Formula  Symmetry  Case  Theory  Remark  Result
C11b Cr2Al  I4/mmm  Ta substituting for Cr, 1 in 18  SCAN+rVV10  doubtful: it includes the strain energy of another functional's geometry  ΔE_sub 0.57 eV
ScRhPtSn  No. 119  (100) facet, 4.2 Å film  r²SCAN  -  E_vac − EF 3.61 eV